DFT results

rhombohedral Ti3Nb3Au2 in R32 | HSE06 (remark: doubtful: it includes the strain energy of another functional's geometry) | formation enthalpy -0.3 eV/atom
DyGdNi2 in Pm | PBE+U | formation enthalpy -0.4 eV/atom
orthorhombic ordered Mg0.5Cd0.5SiAs2 in Aem2 | PET-MAD-S 1.6 (machine-learned potential) | formation enthalpy -0.3 eV/atom
tetragonal U2Rh2In in P4/mbm | r2SCAN (remark: doubtful) | formation enthalpy -0.6 eV/atom
orthorhombic AgHgF5 in Immm | PBEsol | formation enthalpy -1.2 eV/atom
Ta4HfSSe9 in R3m | r2SCAN+rVV10 | formation enthalpy -1.0 eV/atom
rhombohedral KInC2O6 in R-3 | PBEsol | formation enthalpy -1.7 eV/atom
hexagonal TaAl2C2 in P63/mmc | PET-OMat-S (machine-learned potential) | formation enthalpy -0.2 eV/atom
orthorhombic Pd3Ag2Sn in Cmmm | r2SCAN | formation enthalpy -0.3 eV/atom
trigonal BaMgAg2Nb2O8 in P-3 | LAK (remark: doubtful: it includes the strain energy of another functional's geometry) | formation enthalpy -2.4 eV/atom
tetragonal RhCu4Ag4 in I4/mmm | optB88-vdW (remark: doubtful: it includes the strain energy of another functional's geometry) | formation enthalpy 0.1 eV/atom
TiPtAu7 in Imm2 | PBEsol (remark: doubtful: it relaxed to a cell whose proportions differ from the given one's by over 8%) | formation enthalpy -0.1 eV/atom
Hg3Sn3S2Te4 in P4mm | LDA (remark: doubtful: it includes the strain energy of another functional's geometry) | formation enthalpy -0.2 eV/atom
tetragonal Fe7Pt2Co5 in P4/mmm | PET-OMat-S (machine-learned potential) | formation enthalpy -0.1 eV/atom
trigonal Co2Cu7 in P-31m | SCAN+rVV10 (remark: doubtful: it includes the strain energy of another functional's geometry) | formation enthalpy 0.1 eV/atom
hexagonal HfTiGe in P-62m | OFR2 (remark: doubtful: it includes the strain energy of another functional's geometry) | formation enthalpy -0.7 eV/atom